Computed values

1. alpha-cristobalite SiO$_{2}$ (101) surface carrying 4.9 × 10¹⁴ single silanols/cm², band of the bend of OH bonded to Hf and Si (the lower in wavenumber of 2 such; one mode per cell) at the reacting site before the step Hf-O-H* + ZnEt2 → Hf-O-ZnEt* + C2H6 (earlier: HfCl4 binds at O-H and loses Cl as HCl, then H2O replaces the grafted group's Cl with OH, releasing HCl (three times)), cell covering 1.6 square nanometres: DFT (PBEsol) (remark: not checked against measurements; less sure, as it couples to atoms that were held; rough, from few k-points) in-plane IR intensity per cell (x + y) 120 km/mol
2. Si(100)-(2×1), with one OH and one H on each dimer, and every OH on the same side of the row, band of the Si-O stretch of OH bonded to Si (mixed with the bend of OH bonded to Si; one mode per cell) at the reacting site after the step O-H* + HfCl4 → O-HfCl3* + HCl, 1.2 nm² cell: r²SCAN+rVV10 (remark: not checked against measurements; the product may have lower forms) IR intensity per cell from the dynamic dipole normal to the surface 38 km/mol
3. a-HfO$_{2}$ (6.7 OH/nm²), band of the O-H stretch of hydrogen-bonded OH bonded to two Hf (the higher in wavenumber of 2 such; one mode per cell) at the reacting site after the step O-H* + O-HfCl3* → (O)2HfCl2* + HCl (earlier: HfCl4 binds at O-H and loses Cl as HCl), cell covering 1.2 square nanometres: rev-vdW-DF2 (remark: not checked against measurements; one small patch, and a learned potential made the glass; the product may have lower forms) IR intensity per cell from the dynamic dipole normal to the surface 29 km/mol
4. a-InGaZnO$_{4}$ (6.9 OH/nm²), band of the scissor of SiH2 bonded to two O (mixed with the bend of OH bonded to Ga and In; one mode per cell) at the reacting site after the step O-SiH2(NEt2)* + H2O → O-SiH2(OH)* + HNEt2 (earlier: SiH2(NEt2)2 binds at O-H and loses NEt2 as HNEt2), cell covering 1.2 square nanometres: DFT (PBEsol) (remark: not checked against measurements; one small patch, and a learned potential made the glass; the product may have lower forms) IR intensity per cell from the dynamic dipole normal to the surface 2.0 km/mol
5. bare Mo(110), band of the C-H stretch of CH2 bonded to C and two Mo (the lower in wavenumber of 2 such; one mode per cell) at the reacting site after the step Et* → CH2=CH2* + H* (earlier: Et is adsorbed alone), 1.1 nm² cell: DFT (PBEsol) (remark: not checked against measurements; the product may have lower forms) IR intensity per cell from the dynamic dipole normal to the surface 0.2 km/mol
6. β-Si$_{3}$N$_{4}$(0001) covered with NH$_{2}$ (6.0 nm⁻²) and NH (6.0 nm⁻²), band of the symmetric N-H stretch of weakly hydrogen-bonded NH2 bonded to Hf and Si (one mode per cell) at the reacting site after the step N-H* + HfCl4 → N-HfCl3* + HCl, cell covering 1.5 square nanometres: DFT (PBEsol) (remark: not checked against measurements; the product may have lower forms; rough, from few k-points) in-plane IR intensity per cell (x + y) 200 km/mol